Within r2SCAN+rVV10, AuSbF₂ (space group C2) is found to have a total magnetic moment per atom of 0.0 μB per atom. Within DFT (r2SCAN), Ni₇B (space group R-3) is found to have a total magnetic moment per atom of 0.3 μB per atom. Zr₃Mn₃N (space group Fd-3m) was studied in DFT (r2SCAN), where its total magnetic moment per atom equals 0.0 μB per atom. ScS₂ (space group P2/c) was studied in r2SCAN+rVV10, where its total magnetic moment per atom equals 0.0 μB per atom. HoNiPb5 (space group P3) was studied in DFT (r2SCAN) (remark: 4f moments left out), where its total magnetic moment per atom equals 0.0 μB per atom. VCo₈Al₇ (space group Pm-3m) was studied in DFT (r2SCAN), where its total magnetic moment per atom equals 0.0 μB per atom. Within r2SCAN+rVV10, Y2MnBBi (space group C2) (remark: the magnetic order is undecided) is found to have a total magnetic moment per atom of 0.2 μB per atom. HZO (space group Cmmm) was studied in r2SCAN+rVV10, where its total magnetic moment per atom equals 0.0 μB per atom.